First-principles data

Formula & Space group & Functional & Volume [Å³/atom] \\
\hline
BaPdBi & Pnma & DFT-r2SCAN & 29 \\